[r²SCAN] LaPd2AlSn in P4/nmm: imaginary part of the dielectric constant due to interband transitions at 0.5 eV = 62, imaginary part of the dielectric constant due to interband transitions at 0.75 eV = 57, imaginary part of the dielectric constant due to interband transitions at 1 eV = 37, imaginary part of the dielectric constant due to interband transitions at 1.25 eV = 29, imaginary part of the dielectric constant due to interband transitions at 1.5 eV = 25, imaginary part of the dielectric constant due to interband transitions at 2 eV = 12
[r2SCAN+U+rVV10] GaTiSnCl6 in C2: ΔHf = -1.3 eV per atom
[r²SCAN] VCr4Mn5 in P4/mmm: L* = 70, a* value = 2, CIE 1976 b* coordinate = -1, CIELAB chroma = 2
[r²SCAN] SrAu5 in R32: first-neighbor distance r(Au–Au) = 2.79 angstrom, distance between the nearest strontium and gold atoms = 3.07 angstrom
[HSE] AcCoSeO6 in P312: computed energy gap = 4.2 eV
[r2SCAN+rVV10] KPbGeBr5 in C2/c: E_above_hull = 66 meV atom⁻¹, atomization energy per atom = 2.99 eV per atom, density ρ = 4.21 g/cm³, spin-orbit-corrected formation energy per atom = -1.021 eV per atom
[r²SCAN] NiCu14Au in Amm2: plasma energy = 6.54 eV, vF,rms = 7.58 ×10⁵ m/s, ρλ = 9.36 ×10⁻¹⁶ Ω m², ωp,min = 5.93 eV, ħω_p (max) = 7.04 eV, best-axis ρλ = 8.58 ×10⁻¹⁶ Ω m²
[r²SCAN] LaCrPoO6 in P-31c: me* = 4.00 m_0
[r²SCAN] Na2CaMgF6 in P21/c: me* = 0.57 m_0
[r2SCAN+rVV10 shifted to the HSE06 gap] C2H7AgN6O in P21/c: refractive index at 12° from [001] at a wavelength of 589 nm = 1.64, index of refraction for b-polarized light (589 nm) = 1.85, n(589 nm) at 27° from the a axis = 1.88
[r²SCAN] Li6Mg3Tl in P21/m: real part of the dielectric function at 633 nm = -16, ε2 at 633 nm = 14
[r2SCAN+U shifted to the HSE06 gap] Mg2MnSbO6 in P1: threshold energy for direct absorption of 1 per micrometer = 2.95 eV, computed offset of the absorption onset above the band gap = 0.02 eV, threshold energy for direct absorption of 10 per micrometer = 4.21 eV, direct optical absorption coefficient α at λ = 589 nm = 0.00 per μm, limiting efficiency of a 0.5-micrometre-thick solar cell based on the direct absorption spectrum = 3.7 %
[r²SCAN] Zr2TaIr3 in Immm: imaginary part of the dielectric constant due to interband transitions at 3 eV = 22, imaginary part of the dielectric constant due to interband transitions at 5 eV = 15
[r2SCAN+rVV10] BaThBr6 in Pmma: electron effective mass along a = 12 m_0, electron mass parallel to the c-axis = 13 m_0, electron effective mass along b = 18 m_0
[r²SCAN] HfTiIr in Imma (remark: metallic, and in good metals electrons carry most of the heat): ratio of bulk to shear moduli (K/G) = 2.20, P-wave velocity VP = 4.80 km s⁻¹, transverse elastic wave velocity vt = 2.55 km s⁻¹, vm = 2.85 km s⁻¹, characteristic Debye temperature Θ = 329 K, minimum lattice thermal conductivity = 0.83 W m-1 K-1
[r²SCAN] MgGa4Al in P6/mmm: plasma energy = 10.11 eV, vF,rms = 14.4 ×10⁵ m/s, ρλ = 7.21 ×10⁻¹⁶ Ω m², ωp,min = 9.10 eV, ħω_p (max) = 10.58 eV, best-axis ρλ = 6.74 ×10⁻¹⁶ Ω m²